Computed values

Crystal  Symmetry  System  Method  Remark  Result
rhombohedral LiCd(10-10) surface  R-3m, rhombohedral  4.3 Å thin film  DFT-PBEsol  -  work function 3.58 eV
tetragonal Hf2Ag  I4/mmm, tetragonal  -  DFT (r2SCAN)  -  density of states within about 0.4 eV of the Fermi level 0.417 states/eV per atom
hexagonal ordered W0.8Mo0.2N  P-6m2, hexagonal  neutral nitrogen-site vacancy (VN) (site 3 of 3), vs. pure elements, 40 atoms/cell  DFT-PBEsol  -  formation energy 0.43 eV
c-boron arsenide(110) surface  -  10.2 Å thin film  DFT (r2SCAN)  -  electron affinity 4.70 eV
rhombohedral ordered SnS0.5Se0.5(11-20) surface  R-3m, rhombohedral  4.1 Å thin film  DFT-PBEsol  -  electron affinity 3.63 eV
Al2PAs  R3m  (11-20) surface, 5.9 Å film  revPBE  -  calculated smallest direct gap 0.340 eV
Ag2Na2OTe  Cmm2  (100) surface, 8.2 Å film  DFT-PBE  -  calculated smallest direct gap 1.518 eV
α-Bi2Pd(010) surface  C2/m, monoclinic  6.4 Å thin film  DFT-PBE  doubtful: it includes the strain energy of another functional's geometry  surface energy 0.58 J/m2
tetragonal MoCrAl(110) surface  I4mm, tetragonal  8.7 Å thin film  DFT-PBE  doubtful  work function 4.87 eV
W3MoSi8  Cmmm  -  PET-OMAD-S (machine-learned potential)  -  lowest optical phonon at the zone centre (negative if imaginary) 122.6 cm⁻¹
rhombohedral ScAlIn2O6  R3, rhombohedral  -  DFT (LDA)  doubtful: it includes the strain energy of another functional's geometry  energy of mixing from ScAl3O6 and ScIn3O6 in the R3 structure 13.86 meV/atom
orthorhombic Ti3Sn  -  -  MACE-MPA-0 (machine-learned potential)  -  volume 17.9 Å³/atom
monoclinic Ru2NiPt3Al6  Cm, monoclinic  -  SCAN  doubtful: it includes the strain energy of another functional's geometry  energy of mixing from RuNi2Al3 and RuPt2Al3 in the Cmmm structure -1.970 meV/atom
orthorhombic Sc5InN6  Cmmm, orthorhombic  substitutional titanium impurity at the scandium site (TiSc) (site 1 of 3), 1 of 10 replaced  DFT-PBE  -  calculated gap between filled and empty levels 0.000 eV
orthorhombic Nb2RhGa(110) surface  Pmmm, orthorhombic  11.6 Å thin film  DFT-PBEsol  -  surface energy 2.01 J/m2
trigonal Ga2AlPSb2  P3m1, trigonal  substitutional selenium impurity at the antimony site (SeSb) (next to 1 Al and 3 Ga), 1 of 8 replaced  DFT (LDA)  -  density of states within about 0.4 eV of the Fermi level 0.173 states/eV per atom